| formula | symmetry | system | theory | work function Φ [eV] |
|---|---|---|---|---|
| AlCuV2 | P21/m, no. 11 | (10-1) slab, top layer half a layer of Al, then Cu | r2SCAN meta-GGA | 4.3 |
| CoVP | Pnma, no. 62 | (210) slab, top layer P, then V | r2SCAN meta-GGA | 4.5 |
| TiNiSi-type SnPtLa | - | (101) slab, top layer La, then LaPt | r2SCAN meta-GGA | 2.8 |
| RuNiHf2Sb2 | I-42d, no. 122 | (001) slab, top layer Hf2Sb2, then NiRu | r2SCAN meta-GGA | 3.4 |
| NiFeP6 | C2/m, no. 12 | (110) slab, top layer P, then 2 P | r2SCAN meta-GGA | 5.1 |
| Al4IrNiSc2 | Amm2, no. 38 | (102) slab, top layer half a layer of Sc, then Sc and Al | r2SCAN meta-GGA | 3.3 |
| V6GeSb | Pm-3 | (100) surface, ending in half a plane of V over V2Sb | r2SCAN meta-GGA | 3.9 |
| MnIn4SnS8 | R3m | (02-21) surface, ending in S (out of 3 S) over Mn | r2SCAN meta-GGA | 5.5 |